Simulation summary

compound  case  theory  quadrupole coupling constant of ⁶⁷Zn [MHz]  spin density integrated over the atom's Voronoi cell [electrons]
zincite (zinc(II) oxide)  Sn-on-Zn substitution paired with a Cu-on-Zn substitution (SnZn–CuZn), charge +2, spin 1/2, about C1 symmetry, nucleus: Zn with 4 O at 1.93 to 2.06 Å, 3.32 Å from the atom with the most spin  r2SCAN on HSE06 geometries  19.2  0.003